With DFT-r2SCAN, we obtain for the strontium ruthenium oxide Sr4Ru4O11 (P1, No. 1) (at 300 K) an a-axis phonon thermal conductivity κph of 1.7 W m-1 K-1, a κ_lat (b axis) of 1.8 W m-1 K-1 and a lattice part of the thermal conductivity along c of 1.6 W m-1 K-1.
With r2SCAN + SOC, we obtain for the calcium carbide CaC2 (I4/mmm, No. 139) an undoped conductivity σ along lattice vector a divided by scattering time τ at 900 K of 0.00039 ×10¹⁸ per Ω m s and an intrinsic σ/τ along c at 900 K of 0.00062 ×10¹⁸ per Ω m s.
With DFT-r2SCAN, we obtain for Pr2O2Se (P-3m1, No. 164) an average LO phonon energy of 49 meV.
With r2SCAN+U, we obtain for CaFe2(P2O7)2 (P-1) (at 600 K) a lattice heat conductivity of 1.7 W m-1 K-1, an isotopically pure κph of 1.7 W m-1 K-1, a polycrystalline lattice thermal conductivity (100 nm grain size) of 1.6 W m-1 K-1, a thermal diffusivity α (lattice only) of 0.57 mm²/s, a ρc_v of 2.96 MJ/(m³ K) and a heat-capacity-weighted anharmonic phonon linewidth as a percentage of frequency of 6.4.